Q: What does DFT (r2SCAN) give for Li2CdSn [Fm-3m]?
A: The bare Drude plasma energy is 6.54 eV, the lowest volume plasmon energy E_p is 11.04 eV, the LSPR quality factor −ε′/ε″ (λ = 633 nm) is 0.35, the solar energy absorption of an opaque layer is 30 %, the T_lum (film thickness 10 nm) is 12 % and the average interband ε₂ between 800 and 2500 nm is 15.

Q: What does DFT (r2SCAN) give for DyHg2 [P6/mmm]?
A: The Dy-5d N(E_F) per eV per Dy atom is 1.04 and the Hg-5d N(E_F) per eV per Hg atom is 0.025.

Q: What does DFT (r2SCAN) give for Ti6CuBi2 [P-62m]?
A: The main component V_zz of the EFG tensor at Cu is 0.25 ×10²¹ V/m², the EFG asymmetry parameter η at the Cu site is 0.75, the unsigned quadrupole coupling constant (QCC) of Cu is 1.36 MHz, the highest zero-field quadrupole resonance frequency of the Cu nuclei is 0.739 MHz, the main component V_zz of the EFG tensor at Bi is 14.6 ×10²¹ V/m² and the EFG asymmetry parameter η at the Bi site is 0.11.

Task: estimate the DFT (r2SCAN) result for Zr3NiIr2Zn3 [P-62m].
Answer: n(Zn 3d) per atom summed over filled states 9.9 and band center ε_3d − E_F of occupied Zn states -7.24 eV

Q: What does r2SCAN+rVV10 give for C9H23N3Si [P-1]?
A: The minimum H–C interatomic distance is 1.09 Å, the minimum N–C interatomic distance is 1.45 Å and the minimum Si–C interatomic distance is 1.87 Å.

Task: estimate the DFT (r2SCAN) result for BaIrZnAl2 [P4/mmm].
Answer: average volume per atom 22.8 Å^3/atom

Task: estimate the DFT (r2SCAN) result for ZrPd7Ga2 [I4/mmm].
Answer: unsigned quadrupole coupling constant (QCC) of Ga 4.05 MHz and highest zero-field quadrupole resonance frequency of the Ga nuclei 2.02 MHz

Task: estimate the DFT (r2SCAN) result for CaPdIO6 [P-31c].
Answer: magnetic moment per atom 0.00 μ_B/atom

Task: estimate the DFT (r2SCAN) result for Li2MgNpSe4 [P2/m].
Answer: Bader partial charge averaged over Li sites 0.91 e, Bader partial charge averaged over Mg sites 1.69 e, Bader partial charge averaged over Np sites 1.91 e and Bader partial charge averaged over Se sites -1.35 e

Q: What does hybrid DFT (HSE06) give for Rb2Ce2PuS6 [C2/m]?
A: The calculated direct band gap is 0.88 eV.

Task: estimate the r2SCAN+rVV10 result for C8H12O2 [P-1].
Answer: bulk modulus 12 GPa

Q: What does r2SCAN+rVV10 give for C19H15ClN2O [P-1]?
A: The minimum H–N interatomic distance is 1.01 Å, the minimum H–O interatomic distance is 1.05 Å, the minimum C–H interatomic distance is 1.08 Å, the minimum C–N interatomic distance is 1.30 Å, the minimum C–O interatomic distance is 1.34 Å and the closest C–C contact distance is 1.38 Å.

Q: What does DFT (r2SCAN) give for Ca2PtTe4O10Cl2 [P-1]?
A: The formation energy from the elements is -1.56 eV per atom.

Q: What does hybrid DFT (HSE06) give for NaSn2MoF8 [P-1]?
A: The calculated direct band gap is 3.42 eV.

Q: What does DFT (r2SCAN) give for La2Pd6GaB [Pmmn]?
A: The main component V_zz of the EFG tensor at La is -1.37 ×10²¹ V/m², the EFG asymmetry parameter η at the La site is 0.58, the unsigned quadrupole coupling constant (QCC) of La is 6.81 MHz, the highest zero-field quadrupole resonance frequency of the La nuclei is 1.41 MHz, the main component V_zz of the EFG tensor at Ga is -8.93 ×10²¹ V/m² and the EFG asymmetry parameter η at the Ga site is 0.08.

Task: estimate the r2SCAN with spin–orbit coupling result for LiNi2O4 [Imma].
Answer: spin magnetisation 0.18 T